{"formula": "CoAu2CrO4", "sg": "P-3m1", "xc": "r2SCAN+U", "lead of parallel spins with both orders on one structure [meV per magnetic atom]": -14.2, "change of the lead of parallel spins for each 1% more volume [meV per magnetic atom]": 3.34, "excess volume of parallel spins over the opposed order [%]": 0.30, "size of the moments with parallel spins over that in the opposed order": 1.01, "size of the change in the lead of parallel spins for 1% more volume [meV per magnetic atom]": 3.34, "size of the change of volume that would bring the two orders level [%]": 3.0}